A zirconium–tantalum defect pair (ZrHf–TaHf) in baddeleyite-type HfO$_{2}$ (charge 0, spin 1/2, about C1 symmetry, nucleus: O with 1 Ta at 2.01 Å and 2 Hf at 2.08 to 2.13 Å, 2.01 Å from the atom with the most spin) was studied in DD-PBE0 on HSE06 geometries, where its Fermi contact hyperfine coupling a$_{iso}$ of ¹⁷O equals 4.28 MHz, its ¹⁷O dipolar hyperfine coupling T (A∥ = a$_{iso}$ + 2T) equals -2.93 MHz, its ¹⁷O quadrupolar coupling constant C$_{Q}$ equals -1.47 MHz and its Voronoi spin population of the atom equals 0.028 electrons.
A hydrogen–calcium defect pair (H$_{i}$–Ca$_{Zr}$) in monoclinic ZrO$_{2}$ in P2$_{1}$/c, #14 (charge 0, spin 1/2, about C1 symmetry, nucleus: O with 3 Zr at 2.11 to 2.17 Å and 1 O at 2.30 Å, 2.3 Å from the atom with the most spin) was studied in DD-PBE0 on HSE06 geometries (remark: this charge is never the stable one), where its Fermi contact hyperfine coupling a$_{iso}$ of ¹⁷O equals -50.4 MHz, its ¹⁷O dipolar hyperfine coupling T (A∥ = a$_{iso}$ + 2T) equals -52.7 MHz, its ¹⁷O quadrupolar coupling constant C$_{Q}$ equals -5.13 MHz and its Voronoi spin population of the atom equals 0.326 electrons.
An oxygen–lanthanum defect pair (O$_{i}$–La$_{Al}$) in alpha-Al$_{2}$O$_{3}$ in R$\bar{3}$c, #167 (charge +2, spin 1, about C1 symmetry, nucleus: O with 1 O at 1.32 Å, 2 Al at 1.88 to 2.11 Å and 1 La at 2.60 Å, 5.15 Å from the atom with the most spin) was studied in PBEsol on HSE06 geometries, where its Fermi contact hyperfine coupling a$_{iso}$ of ¹⁷O equals -5.71 MHz, its ¹⁷O dipolar hyperfine coupling T (A∥ = a$_{iso}$ + 2T) equals -22.2 MHz, its ¹⁷O quadrupolar coupling constant C$_{Q}$ equals -14.2 MHz and its Voronoi spin population of the atom equals 0.252 electrons.
Within PBEsol on HSE06 geometries, an iridium dopant on a titanium site (IrTi) in rutile TiO$_{2}$ in P4$_{2}$/mnm, #136 (charge +1, spin 1, about D2h symmetry, nucleus: O with 3 Ti at 1.94 to 1.97 Å, 4.08 Å from the atom with the most spin, mean of 8 alike) is found to have a Fermi contact hyperfine coupling a$_{iso}$ of ¹⁷O of -0.33 MHz, a ¹⁷O dipolar hyperfine coupling T (A∥ = a$_{iso}$ + 2T) of -0.53 MHz, a ¹⁷O quadrupolar coupling constant C$_{Q}$ of 1.00 MHz and a Voronoi spin population of the atom of 0.006 electrons.
A gold dopant on a titanium site (AuTi) in tetragonal SrTiO$_{3}$ in I4/mcm, #140 (charge 0, spin 1/2, about C1 symmetry, nucleus: O with 1 Ti at 1.87 Å, 1 Au at 2.14 Å and 3 Sr at 2.54 to 2.89 Å, 2.14 Å from the atom with the most spin) was studied in PBEsol on HSE06 geometries (remark: this charge is never the stable one; some of the distortion may be the host's own), where its Fermi contact hyperfine coupling a$_{iso}$ of ¹⁷O equals -96.0 MHz, its ¹⁷O dipolar hyperfine coupling T (A∥ = a$_{iso}$ + 2T) equals -30.0 MHz, its ¹⁷O quadrupolar coupling constant C$_{Q}$ equals -5.07 MHz and its Voronoi spin population of the atom equals 0.193 electrons.
A lithium–aluminum defect pair (LiGa–AlGa) in beta-Ga$_{2}$O$_{3}$ (charge 0, spin 1, on the Ga site with 4 O at a mean 1.84 Å and the Ga site with 6 O at a mean 2.00 Å, about C1 symmetry, nucleus: O with 3 Ga at 1.85 to 2.00 Å, 2.49 Å from the atom with the most spin) was studied in PBEsol on HSE06 geometries, where its Fermi contact hyperfine coupling a$_{iso}$ of ¹⁷O equals -12.4 MHz, its ¹⁷O dipolar hyperfine coupling T (A∥ = a$_{iso}$ + 2T) equals -14.9 MHz, its ¹⁷O quadrupolar coupling constant C$_{Q}$ equals 2.57 MHz and its Voronoi spin population of the atom equals 0.185 electrons.
La on Zr's site next to Y on Zr's site in HfZrO4 in Pc (polar orthorhombic phase, Hf and Zr in alternate (001) planes, charge -1, spin 1/2, about C1 symmetry, nucleus: O with 1 Zr at 2.12 Å, 2 Hf at 2.13 to 2.24 Å and 1 La at 2.44 Å, 4.64 Å from the atom with the most spin) was studied in r2SCAN on HSE06 geometries (remark: this charge is never the stable one; in a test radical the isotropic part was over 25% off the all-electron value), where its Fermi contact hyperfine coupling a$_{iso}$ of ¹⁷O equals -5.02 MHz and its ¹⁷O dipolar hyperfine coupling T (A∥ = a$_{iso}$ + 2T) equals -4.15 MHz.